Calculated properties

Co [P63/mmc, no. 194], step edge parallel to [-12-10] between (10-10) terraces, vicinal surface: (40-41), unreconstructed, step height: one layer, terrace width: 15.8 Å, terrace termination: short d_12, edge termination: 2nd lowest PBEsol energy, min. CN: 6 (Co) / RPBE on rescaled PBEsol geometries (remark: such dipoles came out smaller than the few measured ones) / step dipole per period along the edge (positive values lower the work function): 0.215 D
bare germanium (001) surface with a 2×1 reconstruction, band of the antisymmetric Si-H stretch of SiH2 bonded to Ge and Si (one mode per cell) at the reacting site after the step Si2H6(g) → Si2H5* + H* (at neighbouring atoms of two dimers in one row (bare Ge and bare Ge)), cell covering 2.6 square nanometres / r²SCAN+rVV10 (remark: not checked against measurements; the product may have lower forms) / IR intensity per cell from the dynamic dipole normal to the surface: 0.1 km/mol
H/Si(111) (1 ML, one H on each top Si), Cl atom (in ClOS; bonded to S) of reacted SOCl2 (split into ClOS (on Si) and Cl (on Si)), at a coverage of 0.87/nm² / HSE06 ΔSCF on r²SCAN+rVV10 geometries (remark: not checked against measurements; other products may be lower; less sure, as electrons probably drifted into a level that the hole pulls down) / Cl 2p3/2 binding energy shift relative to Cl bonded to S in gas-phase SOCl2: -1.80 eV
(111) surface of copper, initially bare, with 13.7 hydrogen atoms added per square nanometer, recoil ejection of H from the surface, topmost H, bonded to 3 Cu atoms of the slab, initial velocity along the outward normal, 0.66 nm² supercell, T = 0 K / r²SCAN molecular dynamics (remark: this method missed its lab check on differences between elements' cohesive energies) / recoil energy at the ejection threshold: 2.69 eV / recoil threshold energy normalised by the frozen-atom removal energy: 1.01
gaseous Cr(OAc)3, name: tris(acetato)chromium / G0W0@ωB97X-D3(BJ)//ωB97X-D3(BJ) (remark: not checked against measurements) / ionisation energy of occupied level 1, counted from the highest, degenerate levels grouped: 10.3 eV / ionisation energy of occupied level 2, counted from the highest, degenerate levels grouped: 11.1 eV / ionisation energy of occupied level 3, counted from the highest, degenerate levels grouped: 11.4 eV / ionisation energy of occupied level 4, counted from the highest, degenerate levels grouped: 11.6 eV / ionisation energy of occupied level 5, counted from the highest, degenerate levels grouped: 11.7 eV / ionisation energy of occupied level 6, counted from the highest, degenerate levels grouped: 12.2 eV
aqueous reaction with reactants H2O2 and Ge(OH)(OGeOH) and products Ge(OH)(OOH) and Ge(OH)2, 1 M in pure H2O, no dissociation, no explicit solvent waters / LC-ωPBE-D3(BJ)/SMD//B3LYP-D4 (remark: checked against only a few measurements) / ΔG_rxn at 25 °C: 7.0 kJ mol⁻¹
rock-salt (B1) MgO in which 2 Mg are replaced by Zr and 2 Mg are removed, per 16 formula units, lowest-energy ordering found, stress-free, C2/m symmetry, pseudocubic a ≤ b ≤ c, single-domain clamped crystal at 0 K / r²SCAN+rVV10 with PBEsol's Born charges and ε∞ (remark: not checked against measurements; r2SCAN+rVV10 misses the rise in permittivity seen in real (Be,Mg)O films) / ΔD/(ε_0 ΔE) along c between E = ±1 MV/cm: 13.9 / P_ind along c (E = 1 MV/cm): 1.14 μC/cm2 / energy storage density at 1 MV/cm along c: 0.58 J/cm³
a-InZnO (In:Zn = 5:1), Zn atom (bonded to 4 O; 3.72 Å from the defect) at interstitial H (charge -1; as H on metal; nearest metals In at 1.8 Å, In at 2.3 Å, In at 2.5 Å, In at 3.1 Å and In at 3.1 Å) / r²SCAN (remark: not checked against measurements; a learned potential made the glass; usually not the lowest form at this charge; includes a lasting rearrangement of the glass; without the cell's charged background, about 0.2 eV higher per unit of positive charge; with the core hole its sign may differ) / initial-state Zn 1s core-level binding energy shift relative to the Zn average in the defect-free film: -0.23 eV / ΔE_B(Zn 1s, initial state) with respect to the same site in the defect-free cell: -0.15 eV
bare TiO2(110) in the rutile structure, ordered monolayer of the amine C6H7N (R-NH2 → RNH2*, R = phenyl), packing density 5.23 molecules/nm², 2 per supercell / rev-vdW-DF2 (remark: not checked against measurements; sensitive to the slab's thickness; not every molecule is bonded to the surface) / energy of reaction per attached molecule starting from the unfunctionalised substrate and the gas (negative if downhill): -1.10 eV / reaction energy per unit area relative to the uncoated surface and gas-phase molecules (negative = favorable): -5.7 eV/nm²
NiSi2, loosely packed step along the [11-2] direction on the (111) facet, fluorite phase, stoichiometric step one trilayer high, modelled on the unreconstructed (597) vicinal surface with 13.3 Å wide terraces capped by a full Si–Ni–Si trilayer, edge termination favoured by PBEsol at midpoint chemical potentials, minimum coordination 5 at Si / RPBE on rescaled PBEsol geometries (remark: the same calculation in r2SCAN+rVV10 missed its lab check) / ledge formation energy per edge repeat unit: 844 meV / step energy per unit length: 125.8 meV/Å
interstitial H near the interface of pseudomorphic In0.5Ga0.5As on InP(001), 8.9 Å into the In0.5Ga0.5As from interface 1, bonded to 1 As at charge +1, bonded to 1 Ga at charge -1 / HISS (remark: one site in one model; the same calculation in HSE06 missed its lab check) / effective electron correlation energy, U_eff, of the defect in charge state 0: -0.63 eV
O vacancy decorated with 2 H atoms near the amorphous La2O3/amorphous HfO2 interface, 0.5 Å into the a-HfO2 from interface 1 / r²SCAN (remark: one site in one model; a metastable level in HSE06; the glass itself may hold the carrier; the passivant doesn't stay bonded at the defect; includes a wider rearrangement of the stack; its depth differs with its charge; the same calculation in HSE06 missed its lab check) / +4/+3 CTL referenced to the VBM of amorphous La2O3: 2.81 eV / +3/+2 CTL referenced to the VBM of amorphous La2O3: 0.35 eV
gaseous MoBrCl3 / PW6B95-D3(BJ)//ωB97X-D3(BJ) (remark: the singlet is spin-contaminated, so the true gap may be twice this) / E(singlet) − E(triplet): 32.1 kJ mol⁻¹
Ga_As near the Al2O3/cation-terminated In0.5Ga0.5As(001) interface, 4.7 Å deep in In0.5Ga0.5As from its bottom cation-terminated (001) interface with Al2O3 (interface 2), site with 2 Ga and 2 In nearest neighbors / r²SCAN (remark: one site in one model; not converged with the cell's size; the same calculation in HSE06 missed its lab check) / effective electron correlation energy, U_eff, of the defect in charge state +1: 0.23 eV / effective electron correlation energy, U_eff, of the defect in charge state 0: 0.35 eV / effective electron correlation energy, U_eff, of the defect in charge state -1: 0.38 eV
amorphous phase of In-Ga-Zn-O with 3:1:1 cation stoichiometry, O atom (bonded to 2 In, 1 Ga and 1 Zn at 1.99 to 2.35 Å), quenched, defect-free, sample ID 7 / r²SCAN (remark: such values missed their lab check; a learned potential made the glass) / oxygen-17 quadrupolar coupling C_Q: 3.18 MHz / electric field gradient asymmetry parameter: 0.15
fluorinated (-111) facet of m-ZrO2 carrying 18.0 F per square nanometre, reaction ZrI* + F* + HI(g) → ZrI2* + HF(g) at a top Zr atom (originally bonded to 6 F; already out on the surface, 6.4 Å from its lattice site), reconstructed surface, 1.33 nm² cell / HSE06-D3(BJ)//r²SCAN+rVV10 (remark: not checked against measurements; a state may be metastable; the surface has many rebuilt forms, and lower ones may exist; the surface is metastable, as it has a lower form) / ligand uptake energy (negative = exothermic): 0.20 eV
HfAl3 [I4/mmm, no. 139], isolated 1.11 nm thick (001) slab, D022-ordered, 5-monolayer slab, Al termination at both surfaces / PBEsol on rescaled r²SCAN geometries / Fermi-level DOS per atom: 0.361 states/(eV atom)
zinc blende GaN with Li on 2.08% of the cation sites and Ti on 4.17% of the cation sites, stress-free, one quasi-random Ga45Ti2LiN48 cell / DFT-LDA (remark: the same calculation in HSE06 missed its lab check) / calculated E_g (counting any defect levels): 1.59 eV
vacuum-separated HfO2 (101) slab containing 6 cation planes and constructed from the tetragonal structure (space group P42/nmc), indexed on a 3.6 × 3.6 × 5.2 Å cell, with 2 H2O taken up on each face, doped with 1 Ti for Hf per 45 Å² cell, dopants in the outermost cation layer at the face with the lower vacuum level before doping / r²SCAN on r²SCAN+rVV10 geometries (remark: the same calculation in r2SCAN+rVV10 missed its lab check; includes the doped film's leaving its phase) / segregation energy ΔE_seg with respect to the slab's middle layers (negative values favour segregation): -0.632 eV per Ti
a single O adatom on bare NiSi(010), in the setting Pnma, whose b is the shortest axis / transition-state theory on rev-vdW-DF2 with r²SCAN+rVV10's prefactor (remark: the same calculation in r2SCAN+rVV10 missed its lab check on barriers; probably depends on the cell's size; the thin slab distorts; the surface is metastable, as it has a lower form) / hop frequency per pathway in the second easiest direction at 25 °C: 1.4e-33 s⁻¹ / hop frequency per pathway in the second easiest direction at 100 °C: 2.1e-24 s⁻¹ / hop frequency per pathway in the second easiest direction at 250 °C: 6.4e-14 s⁻¹ / hop frequency per pathway in the second easiest direction at 400 °C: 4.1e-08 s⁻¹
4H-SiC(0001) slab whose top-layer Si atoms are each capped with a single H, etch step (*C)3Si• + CH3F(g) → (*C)3SiF + CH3(g) (the dangling bond taking F from CH3F), computational cell spanning 0.98 nm² in the surface plane / r²SCAN+rVV10 (remark: on the hexagonally stacked one of this polytype's two terraces) / newly formed Si–F bond distance in the product state: 1.61 angstrom
F adsorbed on clean Au(111), coverage 13.7 nm⁻², simulation cell with a 0.87 nm² cross-section parallel to the surface / r²SCAN+rVV10 (remark: a rebuilt layer, which a real surface needn't reach) / pre-modification mean Bader charge of surface Au that becomes bonded to 1 added F: -0.03 e / average Bader charge on surface Au atoms with 1 added F, after surface modification: 0.25 e / mean Au–Au back-bond length before modification, for back bonds that stay intact, surface Au bonded to 1 of the added F: 2.906 angstrom / avg. Au-Au back bond length, modified surface, intact bonds, surface Au with 1 added F: 2.917 angstrom
interstitial O atom in the vicinity of the a-HfO2/a-InGa3Zn2O8 interface, 0.2 Å into the amorphous InGa3Zn2O8 from interface 1, bonded to 1 Hf + 1 O + 1 Zn at charge 0, bonded to 1 Hf + 1 In + 1 Zn at charge -2, Fermi level at the VBM of amorphous InGa3Zn2O8, against O2 molecules / HSE (remark: one site in one model; not checked against measurements) / defect formation energy in charge state -1: 3.23 eV
amorphous InGaZnO4 with a low mass density of 5.53 g cm⁻³, mean spectrum of 64 random O atoms, free of defects, 1 eV spectral broadening, measured ZnO peak used as the energy calibration standard / r²SCAN with a full core hole (remark: not checked against measurements; a learned potential made the glass) / maximum cross section σ_max of the sole O K-edge absorption peak: 0.94 Mb
heavily P-doped In2O3 (Ia-3) with 3.12% substitution on the In sublattice (9.5×10²⁰ cm⁻³), neutral dopant in a periodic supercell, site coordinated by 6 O, undoped r2SCAN lattice parameters, site symmetry 2, without SOC / r²SCAN (remark: not checked against measurements) / energy shift of the top of the valence band on doping, with the cores of the host atoms lined up: -0.084 eV / band-unfolding weight of the VBM state: 74 % / proportion of the VBM wavefunction residing on P: 0.0 % / energy shift of the bottom of the conduction band on doping, with the cores of the host atoms lined up: -0.154 eV / conduction-band-edge spectral weight after doping: 91 % / P character at the bottom of the conduction band: 0.7 %
interstitial O in amorphous In-Ga-Zn oxide (In:Ga:Zn = 2:1:1), charge -1, with O bonded to Ga at 1.82 Å, Zn at 2.04 Å, In at 2.13 Å / r²SCAN (remark: a learned potential made the glass) / net atomic charge of that O from Bader analysis: -1.09 e
amorphous In-Ga-Zn oxide (In:Ga:Zn = 2:1:2), In atom (neighbours O at 2.07, 2.16, 2.21 and 2.52 Å; H at 1.76 Å; nearest metal Ga at 3.08 Å; 1.76 Å from the defect) at an O vacancy holding one H (charge +1; as H on metal; the missing O was bonded to 2 In and 1 Zn; nearest metals In at 2.1 Å, Zn at 2.5 Å, Zn at 2.6 Å, In at 2.7 Å and Zn at 3.2 Å) / r²SCAN (remark: such values missed their lab check, which had only other elements; a learned potential made the glass) / ¹¹⁵In quadrupole coupling C_Q (eQV_zz/h): -388 MHz / electric field gradient asymmetry parameter: 0.15
ZnSe:Al (F-43m, [Al] = 1.4×10²¹ cm⁻³, 6.25% of the Zn sublattice), periodic charge-neutral doping, pristine r2SCAN lattice constants, SOC not included / HSE06 on r²SCAN geometries (remark: this method missed its lab check) / calculated energy gap change due to doping, between the band edges of host character: -0.083 eV
amorphous phase of In-Ga-Zn-O with 2:3:1 cation stoichiometry, In atom (bonded to 5 O; 2.60 Å from the defect) at an O vacancy with one H 2.5 Å away (charge -1; as H on metal; the missing O was bonded to 2 In, 1 Ga and 1 Zn; the metals nearest to the vacant site are In at 1.6 Å, Ga at 1.7 Å, Zn at 2.3 Å, In at 2.6 Å and In at 3.5 Å) / r²SCAN (remark: not checked against measurements; a learned potential made the glass; metals trap two of the electrons, and in HSE06 such forms are almost never as stable as charge +1; without the cell's charged background, about 0.2 eV higher per unit of positive charge; with the core hole its sign may differ) / initial-state In 1s core-level binding energy shift relative to the In average in the defect-free film: 0.00 eV / ΔE_B(In 1s, initial state) with respect to the same site in the defect-free cell: -0.07 eV
a 5-layer stack of H-MoTe2 in AbA BcB AbA BcB CaC stacking, sites lettered from the bottom, anions in capitals / rev-vdW-DF2 (remark: not checked against measurements) / in-plane lattice constant held at the single-layer value: 3.523 angstrom / out-of-plane potential difference (top minus bottom, in vacuum): -117.2 mV / 2D polarization P_z (+z upward, normal to the layers): -1.038 pC/m
AlTi2N [P63/mmc, no. 194], B bound to the Al vacancy / RPBE on rescaled r²SCAN geometries (remark: not checked against measurements) / log10 of the vacancy concentration per host atom required to trap 50% of the B at 100 °C: -25.8 / log10 of the vacancy concentration per host atom required to trap 50% of the B at 400 °C: -15.2 / log10 of the vacancy concentration per host atom required to trap 50% of the B at 800 °C: -10.3
(100) surface of HfF4, ligand transfer F* + TiCl4 → Cl* + TiFCl3, which hands Cl to a top Hf atom (originally bonded to 6 F; already with 1 Cl in place of as many F), simulation cell with a 1.52 nm² cross-section parallel to the surface / ωB97M-V//r²SCAN+rVV10 (remark: not checked against measurements) / E_ads before reaction (negative = bound): -0.98 eV / reaction energy ΔE = E(separated products) − E(separated reactants): 0.26 eV / energy change from the separated reactants to the products as adsorbed, desorption not included: -0.39 eV / desorption energy of the gaseous reaction product: 0.65 eV